orthorhombic HfZr₃N₄ (Imm2), (100)-oriented surface, 7.9 Å thick film by r2SCAN => average distance from each atom to its closest neighbor 2.165 Å, distance between the top and bottom atomic planes of the slab 6.264 Å, min. internuclear distance 2.062 Å
rock-salt NaCl, (110)-oriented surface, 4.0 Å thick film by PBE => average distance from each atom to its closest neighbor 2.650 Å, distance between the top and bottom atomic planes of the slab 2.080 Å, min. internuclear distance 2.650 Å
monoclinic CdZn₂SSe₂ (Cm), (010)-oriented surface, 4.1 Å thick film by PBE => average distance from each atom to its closest neighbor 2.362 Å, distance between the top and bottom atomic planes of the slab 2.583 Å, min. internuclear distance 2.265 Å
hexagonal close-packed Na, (0001)-oriented surface, 9.3 Å thick film by PBEsol (remark: doubtful) => average distance from each atom to its closest neighbor 3.657 Å, min. internuclear distance 3.657 Å
rhombohedral Al₅P₃As₂ (R3m), (112̄0)-oriented surface, 4.0 Å thick film by PBE => average distance from each atom to its closest neighbor 2.339 Å, distance between the top and bottom atomic planes of the slab 2.608 Å, min. internuclear distance 2.301 Å
orthorhombic InGaN₂ (Pmn2₁), (100)-oriented surface, 10.2 Å thick film by PBE => average distance from each atom to its closest neighbor 1.979 Å, distance between the top and bottom atomic planes of the slab 8.849 Å, min. internuclear distance 1.855 Å
trigonal Ba₂SrHg₃ (P3̄m1) by PBEsol => average distance from each atom to its closest neighbor 3.460 Å, lattice parameter along the a axis 5.705 Å, c-axis lattice parameter 6.997 Å, average nearest-neighbor distance around Sr (CN = 8) 3.485 Å, average nearest-neighbor distance around Ba (CN = 8) 3.501 Å
rock-salt InP (Fm-3m), (110) surface, 9.7 Å film by PBEsol => average distance from each atom to its closest neighbor 2.656 Å, distance between the top and bottom atomic planes of the slab 7.616 Å, min. internuclear distance 2.635 Å